Simulation summary

Crystal & Symmetry & Method & Result \\
\hline
Zr$_4$Co$_2$AsP & Pm & DFT-r2SCAN & shear modulus 83.7 GPa; Young's modulus 210 GPa; Poisson ratio 0.25; density 7.10 g/cm³; hydrostatic bulk modulus 142 GPa; universal anisotropy index 0.25 \\
BaPd$_3$F$_9$ & C222$_1$ & DFT-r2SCAN & electrons per atom (filled shells, Ba 5p) 5.9; band centre from the valence band top (filled shells, Ba 5p) -10.49 eV; electrons per atom (filled shells, Pd 4d) 8.2; band centre from the valence band top (filled shells, Pd 4d) -2.49 eV; electrons per atom (filled shells, F 2p) 5.6; band centre from the valence band top (filled shells, F 2p) -3.96 eV \\
Rb$_4$(O$_2$)$_2$Cl & P2/m & DFT-HSE06 & sizes of the largest moments within atomic spheres (O) 0.32 μB \\
Sr$_6$PdAu$_2$ & Pnnm & DFT-r2SCAN & shear modulus 9.3 GPa; Young's modulus 24.4 GPa; Poisson ratio 0.31; density 4.61 g/cm³; hydrostatic bulk modulus 21.6 GPa; universal anisotropy index 0.10 \\